Calculations on K4HBr3 [Pm-3m] with PBE (remark: doubtful: the cell and its end members may not have kept one structure) yield a formation energy referenced to the Fm-3m phases of KBr and KH of 39.34 meV/atom.